RPBE//r²SCAN+rVV10 predicts that the etch step (*O)3SiF + HF(g) + H2O(g) → (*O)2SiF2 + *OH + H2O(g) (HF breaking the Si-O back bond, with H2O as the proton's relay; biaxially strained by +2%) on hydroxylated α-cristobalite SiO₂(101) (4.9 OH/nm², single silanols) (in-plane cell area of 1.70 nm²) (remark: not checked against measurements) has a co-adsorption energy of both molecules before reaction (negative if bound) of -0.76 eV, a reaction energy (from the separated reactants to the separated products) of 0.49 eV, a reaction energy (from the separated reactants to the separated products, at the best site found) of -0.05 eV and a reaction energy (from the separated reactants to the adsorbed products, before desorption) of 0.13 eV.